We ran GGA-PBEsol on PbSi3C2Ge2 (space group P3m1) and found that its density is 5.969 g/cm³, its mean distance to the nearest neighbour is 2.176 Å, its lattice constant a is 3.167 Å, its lattice constant c is 14.76 Å and its mean distance from the Pb site to its 10 nearest neighbours is 3.174 Å. We ran MACE-MPA-0 (machine-learned potential) on gold diantimonide (AuSb₂) (space group #225) and found that its elastic constant C11 is 83.80 GPa, its elastic constant C12 is 68.17 GPa and its elastic constant C44 is -8.66 GPa.